| Crystal | Symmetry | Method | Remark | Result |
|---|---|---|---|---|
| scandium gallium oxide (Sc$_3$Ga$_5$O$_{12}$) | Ia-3d | HSE06 | - | calculated E$_{gap}$ 5.45 eV |
| copper tin tungsten sulfide (Cu$_6$SnWS$_8$) | P-4m2 | r²SCAN | - | V$_{zz}$ at the Sn nucleus -0.22 ×10²¹ V/m²; EFG asymmetry parameter η at the Sn site 0.00; V$_{zz}$ at the W nucleus 6.92 ×10²¹ V/m²; EFG asymmetry parameter η at the W site 0.00 |
| CaMg$_2$Rh intermetallic | Cmcm | r²SCAN | - | mean Ca Bader volume 15.7 Å³; mean Mg Bader volume 12.4 Å³; mean Rh Bader volume 48.2 Å³ |
| Fe3ZnN | R-3m | r²SCAN | metallic, and in good metals electrons carry most of the heat | B/G ratio 2.18; speed of longitudinal sound waves 6.05 km s⁻¹; transverse acoustic velocity 3.23 km s⁻¹; average elastic wave velocity v$_m$ 3.61 km s⁻¹; Debye temperature T$_D$ 481 K; theoretical minimum κ$_L$ 1.4 W/m·K |
| La2Cu4AgGa3 | P-4m2 | r²SCAN | - | closest Cu–Ga contact distance 2.42 angstrom; closest Cu–Ag contact distance 2.55 angstrom; closest La–Cu contact distance 3.24 angstrom |
| cesium potassium osmium bromide (CsKOsBr$_6$) | C2 | r2SCAN+rVV10 | - | density of states effective mass for electrons 17 mₑ; 300 K effective density of conduction-band states N$_C$ 1.8e+21 cm^-3; energy separation to the next conduction band of the same spin 0.00 eV; effective hole mass 37 mₑ; m$_{dh}$* 13 mₑ; VB effective density of states at 300 K 1.2e+21 cm^-3 |
| hafnium gold carbide (Hf$_4$AuC$_3$) | P6$_3$/mmc | r²SCAN | - | compression modulus 194 GPa |
| DyMnGa | P-62m | r²SCAN | - | ΔE$_f$ -0.52 eV atom⁻¹ |
| barium tin chloride (Ba$_3$SnCl$_8$) | I4/mmm | r2SCAN+rVV10 | - | mean Ba Bader volume 26.2 Å³; mean Sn Bader volume 22.8 Å³; mean Cl Bader volume 31.9 Å³ |
| Pd$_3$InSn$_2$ intermetallic | P2$_1$/m | r²SCAN | - | Pd 4d partial density of states at the Fermi level per eV per Pd atom 0.16; In 5s partial density of states at the Fermi level per eV per In atom 0.090; In 5p partial density of states at the Fermi level per eV per In atom 0.23; Sn 5s partial density of states at the Fermi level per eV per Sn atom 0.071; Sn 5p partial density of states at the Fermi level per eV per Sn atom 0.30 |
| strontium niobium oxide (Sr$_3$Nb$_2$O$_8$) | R-3m | r2SCAN with spin–orbit coupling | - | energy separation of the spin-split valence bands 0.00 meV; linear-in-k valence-band spin-splitting parameter 0.00 eV Å; SOC-induced conduction-band spin splitting 0.00 meV; coefficient α of the linear-in-k spin splitting in the conduction band 0.00 eV Å |
| potassium technetium sulfide (K$_2$Tc$_3$S$_6$) | C2/c | r²SCAN | - | stiffness coefficient c$_{46}$ 3.0 GPa |